With r2SCAN with semicore states, we obtain for a Zn atom (bonded to 4 O at 1.94 to 2.02 Å) (the lower in coupling of 2 such) in amorphous phase of In-Ga-Zn-O with 5:1:6 cation stoichiometry (no defects, quench #2) (remark: such values missed their lab check; a learned potential made the glass) a zinc-67 quadrupolar coupling C_Q of -19.2 MHz. With scalar-relativistic r2SCAN, we obtain for an isolated pair of neutral Be and Cr atoms (lowest electronic state found, spin-unrestricted) a net number of unpaired spins at a separation of 0.07 Å of 2, a net number of unpaired spins at a separation of 0.1 Å of 2, a net number of unpaired spins at a separation of 0.35 Å of 2, a net number of unpaired spins at a separation of 1 Å of 2, a net number of unpaired spins at a separation of 1.2 Å of 2 and a net number of unpaired spins at a separation of 1.8 Å of 6. With r2SCAN+rVV10, we obtain for the ligand transfer F* + Sn(acac)2 → acac* + SnF(acac), which hands acac to a top In atom (originally bonded to 6 F) on InF3 (01-12) (in-plane supercell area: 1.17 nm2) (remark: crowded by its periodic images) a ZPVE correction to the adsorption energy before reaction of 0 eV. Calculations on the reaction SiCl3* → SiCl2* + Cl* on Co(0001) with r2SCAN+rVV10//rev-vdW-DF2 (remark: not checked against measurements) yield a reaction energy with each species adsorbed separately of -0.63 eV.